First-principles data

With r2SCAN+rVV10, we obtain for the reaction C-H* + RuO4 → C-(RuO4·H)* at a full inhibitor layer of butanoic acid (bound by nPrCOOH + OH* → C4H7O2* + H2O; 0.7 per nm²) on methylated amorphous SiO2 as a model for SiOCH, with 2.8 Si–CH3 nm⁻² and 1.4 OH nm⁻² (A = 1.45 nm² per cell) (remark: one patch of a glass that a learned potential made; the slab may have a lower form) a length of the reacting H–O bond in the transition-state structure of 1.13 Å, a length of the reacting O–C bond in the transition-state structure of 2.29 Å and a length of the reacting C–H bond in the transition-state structure of 1.47 Å.

Calculations on an O atom (bonded to 3 In and 1 Zn; 2.78 Å from the defect) at an O vacancy holding one H (charge -1; as H on metal; the missing O was bonded to 2 In and 2 Zn; nearest metals Zn at 2.1 Å, In at 2.2 Å, In at 2.3 Å, Zn at 2.3 Å and Ga at 3.4 Å) in amorphous InGaZnO4 of low density (5.24 g/cm³) with r2SCAN meta-GGA (remark: not checked against measurements; a learned potential made the glass; it may ionize in a larger cell; metals trap two of the electrons, and in HSE06 such forms are almost never as stable as charge +1; without the cell's charged background, about 0.2 eV higher per unit of positive charge; with the core hole its sign may differ) yield an O 1s BE shift (initial state only) vs. mean O BE of the defect-free film of 0.32 eV and an O 1s binding energy shift in the initial-state approximation, relative to the same atom without the defect of 0.33 eV.